formula & symmetry & system & functional & remark & result \\
\hline
orthorhombic barium metatitanate & - & Lu_Ba, 1 of 8 replaced & r2SCAN meta-GGA & - & substitutional energy 0.42 eV \\
Hf2CuGe & P21/m & (010) surface, 5.6 Å film & GGA-PBEsol & - & work function Φ 3.93 eV \\
4H-SnS2 & P63mc & Mo substituting for Sn, 1 in 8 & DFT-LDA & doubtful & total spin magnetic moment of the cell 0.465 Bohr magnetons; max. atomic spin moment ms 0.300 Bohr magnetons \\
Ga7N3P4 & Cm & Si substituting for Ga (site 4 of 7), 1 in 21 & GGA-PBEsol & - & substitutional energy -0.32 eV \\
Ir3Al4 & R-3m & neutral Al vacancy (11-fold site), 28-atom cell & r2SCAN meta-GGA & - & mean density of states in a window of roughly ±0.4 eV centred on EF 0.386 states/eV per atom \\
CaMg₂La & Fm3̄m, #225 & Ti_Ca, 1 of 8 replaced & HSE06 hybrid DFT & - & substitutional energy 0.92 eV \\
HfZr3V4C6N2 & Pm & - & GGA-PBEsol & - & max. Γ phonon freq. (computed cell) 690.7 cm-1 \\
Ti2WNb2C5 & R3m & - & HSE06 hybrid DFT & - & mean density of states in a window of roughly ±0.4 eV centred on EF 0.254 states/eV per atom \\
YCu4Ga6 & P-6m2 & Cd substituting for Ga (12-fold site), 1 in 18 & DFT-LDA & - & mean density of states in a window of roughly ±0.4 eV centred on EF 0.321 states/eV per atom \\
Zr₄CSb₂As(112̄0) slab & P3̄m1, #164 & t_film = 7.2 Å & r2SCAN meta-GGA & - & mean density of states in a window of roughly ±0.2 eV centred on EF 0.549 states/eV per atom \\
Zr2Ni2Sn & P42/mnm & (100) surface, 14.0 Å film & SOGGA & - & work function Φ 3.63 eV \\
In₃AlPAs₃ & Pm, #6 & Cd_Al, 1 of 4 replaced & r2SCAN meta-GGA & - & lattice parameter a 7.294 Å; b lattice parameter 4.220 Å; lattice parameter c 7.321 Å; average bond length at the dopant site (4 nearest neighbors) 2.628 Å; volumetric strain based on volume per atom 1.153 % \\